Computed values

| Formula | Space group | System | observed | Theory | Remark | Result |
|---|---|---|---|---|---|---|
| H-terminated Si(100)-(2×1) (one H per dimer atom) | - | reacted hexafluoroacetylacetone (enol) (turned into C5H3F6O2 (with H from the slab, on Si)), coverage 0.85 per nm² | - | r2SCAN on r2SCAN+rVV10 geometries | other products may be lower | adsorption-induced vacuum level shift ΔE_vac (relative to the surface without adsorbate) 0.76 eV |
| P63mc phase of ZnO incorporating 2.6×10²¹ La atoms per cm³ in place of 6.25% of its Zn atoms | - | periodic array of neutral dopants, at the undoped r2SCAN lattice | - | r2SCAN | not checked against measurements | average relative change in lattice parameter for an unconstrained cell 1.616 %; Δc/c upon cell relaxation 1.402 %; fractional change in lattice spacing normal to c if the supercell were relaxed 1.722 %; (Δa/a)/N_dopant 6.11 Å3; theoretical lattice-strain contribution to the doping-induced band gap change -0.068 eV |
| amorphous SiO2 with 4.1 OH per nm² | - | reaction Ru(C6H6)(chd) → Ru(C6H6)* + chd (Ru(C6H6)(chd) = (benzene)(1,3-cyclohexadiene)ruthenium) at a full inhibitor layer of acetic acid (bound by AcOH + OH* → C2H3O2* + H2O; 3.4 per nm²), 1.45 nm² cell | - | optB88-vdW//r2SCAN+rVV10 | not checked against measurements; one patch of a glass that a learned potential made; the separated products may be too high; the slab has a lower form | ΔE_rxn (separated reactants → separated products) 2.46 eV |
| an intermediate of the gas-phase ligand exchange Rh(CH2CHCH2)(CO)2 + SiH2Cl2 → RhCl(CO)2 + SiH2ClCH2CHCH2 | - | singlet, whose only reacting bonds are the old Rh-C and the new Rh-Cl | - | PW6B95-D3(BJ)//ωB97X-D3(BJ) | not checked against measurements | H − H(separated reactants) at 298 K 24.8 kJ/mol |
| Al(CH3)I2 on Cu(111) | - | - | - | rev-vdW-DF2 | this method missed its lab check on binding energies | harmonic Gibbs free energy of adsorption at 10 Pa and 200 °C -0.91 eV; harmonic Gibbs free energy of adsorption at 10 Pa and 300 °C -0.65 eV; harmonic Gibbs free energy of adsorption at 10 Pa and 400 °C -0.39 eV |
| *HCN → *CH + *N on NbSi2(10-12) (Si-terminated) | - | - | - | harmonic transition-state theory on rev-vdW-DF2 | this method missed its lab check on barriers; the barrier may be far too high, as the path may not begin at the reactant's lowest pose | log10(k_f/s⁻¹) at 200 °C 4.0; log10(k_f/s⁻¹) at 300 °C 5.7; log10(k_f/s⁻¹) at 400 °C 6.8; reactive sticking coefficient at 300 °C (log10) 0.0 |
| Hf-site Gd at the (011) head-to-tail 90° domain boundary in ferroelectric Pca21 HfO2 | - | a twin that exchanges b and c, by the operation (a,c,b), charge -1, defect at (0.5, 0.5, 0) of the non-polar parent's cell, one defect per 74 Å² of wall | - | r2SCAN+rVV10 | not checked against measurements; the two domains differ here, though by symmetry they shouldn't; the periodic cell distorts the wall's potential step; uncorrected for its images' field, which can attract the wall | abs(E_domain 1 − E_domain 2) of the defect 0.032 eV |
| low-density a-InGaZnO4 model with ρ = 5.53 g·cm⁻³ | - | O vacancy (charge +1; the missing O was bonded to 1 In and 2 Ga; nearest metals Ga at 1.7 Å, In at 1.8 Å, Ga at 2.5 Å, Zn at 3.4 Å and In at 3.4 Å) | - | r2SCAN | not checked against measurements; a learned potential made the glass; this form is never the stable one in HSE06 | square root of the second central moment of the full EPR spectrum due to In, Ga and H hyperfine interactions 130.6 mT; overall ESR hyperfine broadening from In, Ga and H nuclei (standard deviation σ, single dominant nucleus excluded) 49.1 mT; PR_spin (fraction of cell, ≈170 atoms) 0.051 |
| reaction cod* → cyclo[CH2CH2CHCHCH2CHCHCH]* + H* on Rh(211) | - | cod: 1,5-cyclooctadiene | - | harmonic transition-state theory on rev-vdW-DF2 | this method missed its lab check on barriers | log10(k_f/s⁻¹) at 200 °C 10.2; log10(k_f/s⁻¹) at 300 °C 10.6; log10(k_f/s⁻¹) at 400 °C 10.9; common logarithm of the rate constant of the back reaction in s⁻¹ per site, at 300 °C and unit coverages 6.1; reactive sticking coefficient at 300 °C (log10) 0.0 |
| the aqueous conversion of [In(OH)(H2O)5]²⁺ (octahedral, singlet) to [In(OH)(H2O)6]²⁺ (pentagonal bipyramidal, singlet) | - | balanced by liquid water | - | ωB97M-V/SMD//B3LYP-D4 with no outer waters | not checked against measurements | change in standard Gibbs free energy at 25 °C 15.3 kJ/mol |
| ZB Al0.67Sc0.33N containing titanium dopants on 12.5% of cation sites and compensating cation vacancies at a site fraction of 4.17% | - | stress-free, one quasi-random Al24Sc16Ti6N48 cell | - | r2SCAN+rVV10 | - | mean atomic charge of Al from Bader analysis 2.48 e; mean atomic charge of Sc from Bader analysis 1.87 e; mean atomic charge of Ti from Bader analysis 2.00 e; mean atomic charge of N from Bader analysis -2.12 e |
| wurtzite-structure AlN containing 16.7 at.% calcium and 16.7 at.% silicon relative to total cations | - | (0001) film at 0% biaxial strain, one quasi-random Al32Ca8Si8N48 cell | - | r2SCAN+rVV10 | not checked against measurements | piezoelectrically stiffened longitudinal sound velocity along the c axis 9.75 km s⁻¹ |
| the reaction Ir(CO)3* → Ir(CO)2* + CO* on Ir(211) | - | - | - | harmonic transition-state theory on r2SCAN+rVV10//rev-vdW-DF2 | the same calculation in rev-vdW-DF2 missed its lab check on barriers | log10(k_f/s⁻¹) at 200 °C 12.1; log10(k_f/s⁻¹) at 300 °C 12.3; log10(k_f/s⁻¹) at 400 °C 12.4; common logarithm of the rate constant of the back reaction in s⁻¹ per site, at 300 °C and unit coverages 5.3 |
| bixbyite In2O3 | Ia-3 | vacancy of In, on the In site with 6 O neighbours at a mean 2.19 Å, net spin 2 μB at charge +1 and 1 μB at charge 0 | - | HSE06 | the same atoms are lower as another defect; such values missed their lab check | energy released on relaxing charge state +1 from the equilibrium geometry of charge state 0 to its own 0.81 eV; S_HR in charge state +1, from the geometry of charge state 0 25; effective mode energy in charge state +1, one-dimensional +1/0 configuration coordinate 27 meV; energy released on relaxing charge state 0 from the equilibrium geometry of charge state +1 to its own 1.10 eV; S_HR in charge state 0, from the geometry of charge state +1 32; effective mode energy in charge state 0, one-dimensional +1/0 configuration coordinate 31 meV |
| TiSi2(111) slab | Fddd, orthorhombic | outer planes as cut: Si/Si/Ti/Ti at depths of 0.0/0.9/1.3/2.2 Å, axes: 4.8 × 8.3 × 8.5 Å | TiSi2 (Fddd): work function = 3.95 eV | r2SCAN+rVV10//rev-vdW-DF2 | not checked against measurements | vacuum work function 4.6 eV |
| polar orthorhombic (Pca21) Hf0.5Zr0.5O2 with Zn on 3.12% of the cation sites and compensating vacancies on 1.56% of the O sites | - | stress-free, one quasi-random Zr16Hf15ZnO63 cell, uniform polarization reversal with oxygen crossing the cation planes, through Pbcm | - | LDA | not checked against measurements | polarisation switching barrier 141.1 meV per formula unit; energy of the switched state referenced to the as-built state, dopants staying on the same sites 0.6 meV per formula unit; half of the polarisation reversal 2P_s along the c-axis 66.3 μC/cm² |